DFT results

compound & experiment & theory & speed of sound (longitudinal, polycrystalline) [km s⁻¹] & transverse wave speed c$_T$ in a polycrystalline solid [km s⁻¹] & θ$_D$^el [K] \\
\hline
zinc-blende ZnS & longitudinal speed of sound = 5.51 km/s (β), transverse speed of sound = 2.56 km/s (sphalerite), Debye temperature = 315 K (cubic, 300 K) & Stillinger-Weber (force field) & 5.137 & 2.309 & 286.9 \\